{"compound": "CuAgAuPd", "space_group": "P4mm, no. 99", "system": "Zn_Au defect, substitution level 1/8", "method": "PET-OMat-S (machine-learned potential)", "energy of substitution [eV]": -0.2}
{"compound": "SrLaRu2Ge2", "space_group": "P4mm", "system": "Zn substituting for Ge (site 1 of 2), 1 in 8", "method": "DFT-r2SCAN", "energy of substitution [eV]": 1.4}
{"compound": "CoFe₅Mn₂ (112̄0) surface", "space_group": "R3m, no. 160", "system": "6.0 Å thick", "method": "PET-OMat-S (machine-learned potential)", "E_surf [J/m2]": 2.6}
{"compound": "GaY₆Sb₂", "space_group": "P6̄2m, no. 189", "method": "DFT-PBEsol", "remark": "without LO-TO splitting", "maximum zone-center phonon frequency (no LO-TO splitting) [cm-1]": 188}
{"compound": "InGa3Al2P6", "space_group": "C2", "method": "r2SCAN+D3(BJ)-ATM", "remark": "doubtful", "m_e* [m_e]": 0.37}
{"compound": "Al₂Ga₄PAs₅", "space_group": "R3, no. 146", "system": "Ga_P⁰ defect, 48 atoms/cell", "method": "DFT (LDA)", "maximum atom-resolved spin moment [μB]": 0.000}
{"compound": "AgCuNiSn", "space_group": "R-3m", "method": "PET-OMat-S (machine-learned potential)", "B_0 [GPa]": 114}
{"compound": "MgPb₅TeSe₃S₂", "space_group": "I4mm, no. 107", "method": "DFT-HSE06", "ρ [g/cc]": 7.276, "average nearest-neighbour interatomic distance [angstrom]": 2.863, "unit cell dimension a [angstrom]": 6.130, "lattice constant c [angstrom]": 36.18, "nearest-neighbor distance averaged over S atoms [angstrom]": 2.627, "nearest-neighbor distance averaged over Te atoms [angstrom]": 2.995}
{"compound": "IrBaGeO₆ (112̄0) surface", "space_group": "P312, no. 149", "system": "5.1 Å thick", "method": "DFT-r2SCAN", "remark": "not the ground state", "CBM depth below vacuum [eV]": 5.2}
{"compound": "Al₅Ni₂", "system": "(001) film, thickness ~10 Å, Ga replacing the outermost Al atoms", "method": "HISS", "density of states N(E) averaged over approximately E_F ± 0.2 eV [states/eV per atom]": 0.294}
{"compound": "BiRhSe (001) surface", "space_group": "P2₁3, no. 198", "system": "12.6 Å thick", "method": "DFT-r2SCAN", "average nearest-neighbour interatomic distance [angstrom]": 2.536, "film thickness measured between the outermost atomic centers [angstrom]": 11.14, "shortest interatomic distance [angstrom]": 2.374}
{"compound": "KBaVF6", "space_group": "P3m1", "system": "neutral Cu interstitial, 27-atom cell, from the pure elements", "method": "DFT-PBEsol", "ΔE_f [eV]": 3.5}